Calculated properties

* L12 Pt3In: PBEsol density of states within about 0.2 eV of the Fermi level 0.751 states/eV per atom, mean Fermi velocity 3.918 10⁵ m/s
* Pd3Ni3GeSi2 [P-6]: PBEsol density of states within about 0.2 eV of the Fermi level 0.271 states/eV per atom
* TaAsI [P-6m2]: r²SCAN density of states within about 0.2 eV of the Fermi level 0.416 states/eV per atom
* W3Mn [R-3m], on the lattice of W3Re: vdW-DF-C09 density of states within about 0.2 eV of the Fermi level 0.841 states/eV per atom, mean Fermi velocity 4.226 10⁵ m/s, spin polarisation near the Fermi level 43.58 %, largest spin moment on one atom 1.654 μB
* HfZrTiN3 [Imm2], [100] axis strained uniaxially by +1.6%: r2SCAN+rVV10 density of states within about 0.2 eV of the Fermi level 0.385 states/eV per atom
* Cu [Fm-3m]: PBEsol density of states within about 0.2 eV of the Fermi level 0.297 states/eV per atom, mean Fermi velocity 10.96 10⁵ m/s, shear modulus (Hill average) 58.58 GPa, Young's modulus (Hill average) 157.1 GPa, elastic constant C11 204.4 GPa, elastic constant C44 91.71 GPa; vs experiment: shear modulus 45.5 GPa (polycrystal, 291 K, worked, oscillation method), Young's modulus 129.8 GPa (isotropic), C11 168.4 GPa (single crystal, 300 K, adiabatic), C44 75 GPa (from elastic measurements)
* trigonal BaSi2 [P-3m1]: PBE+D3 density of states within about 0.2 eV of the Fermi level 0.263 states/eV per atom
* MoWO5 [I4mm]: LDA density of states within about 0.2 eV of the Fermi level 0.393 states/eV per atom
* RbCuScN2 [P-4m2], uniaxial ε_[100] = +3%, ε_⊥ = 0: PBE density of states within about 0.2 eV of the Fermi level 0.532 states/eV per atom, spin polarisation near the Fermi level 19.72 %, largest spin moment on one atom 0.189 μB, energy relative to the unstrained cell 4.670 meV/atom, uniaxial stress, positive in tension 2.729 GPa
* LaAuAl3 [I4mm], pressure: 3 GPa: r2SCAN+rVV10 density of states within about 0.2 eV of the Fermi level 0.232 states/eV per atom
* α-MoB, (100) biaxial strain, ε_∥ = +3%, ε_⊥ = 0: r²SCAN density of states within about 0.2 eV of the Fermi level 0.354 states/eV per atom, energy relative to the unstrained cell 41.34 meV/atom, mean in-plane stress, positive in tension 20.00 GPa
* Fe2Pt3Ni3 [P4mm], +1% uniaxial strain along [001]: AM05 density of states within about 0.2 eV of the Fermi level 0.875 states/eV per atom, spin polarisation near the Fermi level -56.42 %, largest spin moment on one atom 2.999 μB
* face-centered cubic Ag, pressure: 2.5 GPa: PBE density of states within about 0.2 eV of the Fermi level 0.269 states/eV per atom, mean Fermi velocity 14.05 10⁵ m/s, Drude plasma energy (mean over directions) 9.090 eV, resistivity times mean free path, ρλ (mean over directions) 8.535 10⁻¹⁶ Ω m²; vs experiment: Ag (Fm-3m) at ambient pressure: plasma energy 9.02 eV (Drude fit to optical data)
* ZrMoS3Te [P3m1]: rev-vdW-DF2 density of states within about 0.2 eV of the Fermi level 0.616 states/eV per atom
* Zr3VB4 [Pm]: PBE density of states within about 0.2 eV of the Fermi level 0.612 states/eV per atom
* Ni2Pt2GeSi3 [Pm]: r²SCAN (remark: doubtful: the k-mesh, or the interpolation on it, may be too coarse) density of states within about 0.2 eV of the Fermi level 0.272 states/eV per atom
* ordered Zr0.5Ti0.5N [P4/mmm], [001] axis strained uniaxially by -1.5%: r2SCAN+rVV10 density of states within about 0.2 eV of the Fermi level 0.386 states/eV per atom, mean Fermi velocity 7.884 10⁵ m/s
* FePtNi [P3m1]: r²SCAN density of states within about 0.2 eV of the Fermi level 0.800 states/eV per atom, mean Fermi velocity 4.245 10⁵ m/s, spin polarisation near the Fermi level -59.85 %, largest spin moment on one atom 3.112 μB
* ordered Zr0.5Ti0.5Si [P2_1/m], biaxially strained by -0.8% in the (001) plane: PBE density of states within about 0.2 eV of the Fermi level 0.306 states/eV per atom, energy relative to the unstrained cell 1.879 meV/atom, mean in-plane stress, positive in tension -2.162 GPa
* Pb2SbAuTe5 [P3m1]: rev-vdW-DF2 density of states within about 0.2 eV of the Fermi level 0.679 states/eV per atom
* MoReS2Se2 [P-6m2]: r2SCAN+D3(BJ) density of states within about 0.2 eV of the Fermi level 0.469 states/eV per atom
* WC-type MoN: r²SCAN density of states within about 0.2 eV of the Fermi level 0.533 states/eV per atom, mean Fermi velocity 6.439 10⁵ m/s
* AgAl7 [P-6m2]: LDA density of states within about 0.2 eV of the Fermi level 0.396 states/eV per atom
* GaB2N2Sb [Cm], pressure: 4 GPa: LDA+SOC density of states within about 0.2 eV of the Fermi level 0.316 states/eV per atom
* TiTaRuNi [F-43m], pressure: 2 GPa: PBE density of states within about 0.2 eV of the Fermi level 0.961 states/eV per atom, mean Fermi velocity 3.364 10⁵ m/s
* TiWAl6 [P4/mmm], biaxially strained by -2.4% in the (001) plane: PW91 density of states within about 0.2 eV of the Fermi level 0.310 states/eV per atom, energy relative to the unstrained cell 18.25 meV/atom, mean in-plane stress, positive in tension -8.164 GPa
* Hf2Ni2GeSi3 [Pm], [100] axis strained uniaxially by -2%: PBE density of states within about 0.2 eV of the Fermi level 0.401 states/eV per atom, energy relative to the unstrained cell 3.041 meV/atom, uniaxial stress, positive in tension -3.263 GPa
* Sb4N5 [I4/m]: r²SCAN density of states within about 0.2 eV of the Fermi level 0.236 states/eV per atom
* ZrWC2 [P-6m2], +1.2% uniaxial strain along [1-100]: optB88-vdW density of states within about 0.2 eV of the Fermi level 0.625 states/eV per atom, mean Fermi velocity 3.075 10⁵ m/s
* Nd2CuO4-type La2PdO4, pressure: 8 GPa: PBE (remark: doubtful) density of states within about 0.2 eV of the Fermi level 0.328 states/eV per atom
* MgNiH2 [P4/mmm], +3% biaxial strain in the (001) plane, other dimensions held: PBEsol density of states within about 0.2 eV of the Fermi level 0.181 states/eV per atom, mean Fermi velocity 7.722 10⁵ m/s
* LiMgSb [P4/nmm]: PBE density of states within about 0.2 eV of the Fermi level 0.180 states/eV per atom